Calculated properties

thermal ALD of W on W(110) from WCl5, then (CH3)2NNH2 (doses: 10 Pa for 2 s then 100 Pa for 10 s, with 5 s purges) was studied in a mean-field microkinetic model on rev-vdW-DF2 (worse than guessing on published processes) (remark: this model missed its lab check; saturation is unsure, as dense layers rebuild the surface; no growth of W; that may be false, as this functional puts deposition too far uphill), where its net W growth per cycle at 100 °C equals 0.00 atoms/nm² and its net W growth per cycle at 300 °C equals 0.00 atoms/nm².